Simulation summary

Pd3CuIn2 in P-3m1, trigonal by PBEsol => formation energy per atom -0.43 eV/atom
KNi2S3 in R-3m, rhombohedral by r2SCAN => formation energy per atom -0.71 eV/atom
KAg2Sn2 in I4/mmm, tetragonal by PBEsol => formation energy per atom -0.09 eV/atom
CsSb3Te2 in P-3m1 by r²SCAN+rVV10 => formation energy per atom -0.33 eV/atom
BiScNb2O8 in C2, monoclinic by r2SCAN => formation energy per atom -2.78 eV/atom
LiScMo3O8 in P3m1, trigonal by r²SCAN+U => formation energy per atom -2.36 eV/atom
Hg3AsSe4Br in P63mc, hexagonal by HSE06+D3 => formation energy per atom -0.31 eV/atom
YCo4B4 in P42/nmc by r2SCAN => formation energy per atom -0.42 eV/atom
KAuHg2H2 in Immm by r²SCAN+rVV10 => formation energy per atom -0.14 eV/atom
ScP2O6F in I-42d, tetragonal by PBEsol => formation energy per atom -2.75 eV/atom
NaPd3Te2 in P6/mmm, hexagonal by r²SCAN+rVV10 => formation energy per atom -0.30 eV/atom
TaNiAs2 in Pnma, orthorhombic by r2SCAN => formation energy per atom -0.30 eV/atom
Pt2Al3Si in Pn-3m, cubic by r²SCAN+rVV10 => formation energy per atom -0.86 eV/atom
Ca3Pd in Cmcm, orthorhombic by r2SCAN => formation energy per atom -0.42 eV/atom
La2MgGeO6 in Fm-3m, cubic by r2SCAN => formation energy per atom -3.09 eV/atom
KTmS2 in R-3m, rhombohedral by r2SCAN => formation energy per atom -2.19 eV/atom